Simulation summary

## beta-silicon carbide, Taᵢ, in the q = +3 charge state
HSE06 (partly with r2SCAN force constants) + T-matrix results
remark: not checked against measurements; the defect's scattering is probably a little low; a charged defect's resonance can depend on the cell's size; from a small supercell, whose images affect the defect strongly; rough, as a distortion around the defect is nearly unstable
minimum resonant phonon-scattering frequency, sharp or broad, from the phase shifts δ(ω): 2.9 THz